DFT results

| Crystal | Case | Method | Remark | Energy of the initial state relative to the neutral passivated site alone and H2 in the gas [eV] | Energy of the transition state relative to the neutral passivated site alone and H2 in the gas [eV] | Energy of the final state relative to the neutral passivated site alone and H2 in the gas [eV] |
|---|---|---|---|---|---|---|
| N-Si2Ga dangling bond near the polar GaN/Si3N4 interfaces | 1.5 Å into the amorphous Si3N4 from interface 1, the Ga face, (0001), of GaN against Si3N4, total charge 0, reaction: N-H + H′2 → N-H′ + HH′ | HISS | one path at one site in one model; not checked against measurements | 0.83 | 2.42 | 0.83 |